Computed values

## tetragonal CdPtAl5 (space group P4/mmm)
DFT (PBEsol) results
lowest zone-center optical phonon frequency (negative if imaginary): 63.52 1/cm

## tetragonal Ba2SrSc (space group P4mm)
DFT (PBEsol) results
lowest zone-center optical phonon frequency (negative if imaginary): 47.26 1/cm

## MoW3O12 (space group Pm)
DFT (PBEsol) results
lowest zone-center optical phonon frequency (negative if imaginary): -94.19 1/cm

## tetragonal ScTiInAl (space group I4/mmm), on the lattice of ZrScInAl
PET-OMat-S (machine-learned potential) results
lowest zone-center optical phonon frequency (negative if imaginary): 92.51 1/cm